DFT results

| Crystal | Method | Remark | Rate per path of the adatom exchange mechanism with a surface-layer atom at 25 °C [s⁻¹] | Rate per path of the adatom exchange mechanism with a surface-layer atom at 100 °C [s⁻¹] | Rate per path of the adatom exchange mechanism with a surface-layer atom at 250 °C [s⁻¹] | Rate per path of the adatom exchange mechanism with a surface-layer atom at 400 °C [s⁻¹] |
|---|---|---|---|---|---|---|
| one adsorbed Co atom on an Cu(110) substrate | transition-state theory on PBEsol with r2SCAN+rVV10's prefactor | the same calculation in r2SCAN+rVV10 missed its lab check on barriers; the adatom is metastable, as it's lower once it enters or rearranges the surface; the prefactor is assumed, and may be tenfold off | 2.4e+06 | 4.3e+07 | 1.2e+09 | 7.2e+09 |